A neutral Pb-on-Mg antisite (site 3 of 3) in Mg3Pb4S3Se4 (space group R3m) (42-atom cell, from the pure elements) was studied in PBEsol (remark: doubtful: it relaxed to a cell whose proportions differ from the given one's by over 8%), where its defect formation energy equals 1.63 eV.
Within AM05, Ti2Cu3Al (space group Cmmm) is found to have a theoretical electronic band gap of 0.00 eV.
The (001) facet of beta-osmium tetraphosphide (space group P-1) (slab thickness = 18.7 Å) was studied in HSE06, where its VBM depth below vacuum equals 5.54 eV.
Within PBEsol, a neutral copper interstitial in tetragonal Rb2CdCl2Br2 (space group I4/mmm) (supercell size: 35 atoms) (remark: doubtful) is found to have a net spin magnetic moment per cell of 0.467 μB and a largest on-site spin moment of 0.038 μB.
The (11-20) facet of rhombohedral barium gold oxide (BaAuO2) (space group R-3m) (slab thickness = 4.2 Å) was studied in SevenNet-l3i5 (machine-learned potential), where its surface formation energy equals 0.37 J/m2.
An isolated sheet of monoclinic W2S3Te (space group P2/m) (1L) was studied in rev-vdW-DF2 (remark: doubtful), where its CBM depth below vacuum equals 3.32 eV.
Within PBEsol, neutral antisite gallium on the magnesium sublattice in rhombohedral magnesium gallium nitride (Mg6Ga5N) (space group R-3c) (pure-element reservoirs, 24-atom supercell) is found to have a defect formation energy of 0.89 eV.
Within PBEsol+DMFT, monoclinic Ba-Fe-Cu-Ga compound BaFeCuGa5 (space group C2/m) is found to have a maximum PM-phase persistent d-shell moment of 0.856 μB, a max. instantaneous d moment of 1.875 μB and a quasi-particle mass in units of the bare band mass of 1.630.